Calculated properties

Within GGA-PBEsol, rhombohedral RbGaC2O6 (R-3) is found to have an enthalpy of formation of -1.7 eV/atom.

Within HISS, Au3Sn2In (P-6m2) is found to have a D(E) averaged from about 0.2 eV below to about 0.2 eV above EF of 0.307 states/eV per atom.

Within r²SCAN, In2Ga3As4Sb (R3m) is found to have a lowest q = 0 optical phonon frequency ν_opt (minus sign if imaginary) of 30.27 cm⁻¹.

Within HSE, rhombohedral BaMgPd2 (R-3m) (remark: without LO-TO splitting) is found to have an ω_max(Γ) of 260 cm⁻¹.

Within GGA-PBEsol, orthorhombic Li2GeSe2Te (Imm2) (+3% equibiaxial strain in (001)) is found to have an energy relative to the unstrained structure of 5.177 meV/atom and a direction-averaged in-plane stress σip (positive for tension) of 1.081 GPa.

tetragonal HfZrCuIn (I4/mmm) (under 15 GPa) was studied in r²SCAN, where its lowest q = 0 optical phonon frequency ν_opt (minus sign if imaginary) equals 98.95 cm⁻¹.

tetragonal BaNiPF (P4/nmm) (+1.6% equibiaxial strain in (001), other strain components zero) was studied in GGA-PBEsol, where its theoretical band gap equals 0.0 eV.

Within r²SCAN, tetragonal Sn2MnO4 (P42/mbc) (remark: not the ground state) is found to have a lowest q = 0 optical phonon frequency ν_opt (minus sign if imaginary) of 38.29 cm⁻¹.